DD-r²SCANH predicts that CdIn2SeTe3 (space group P1) has a calculated band gap Eg of 1.9 eV.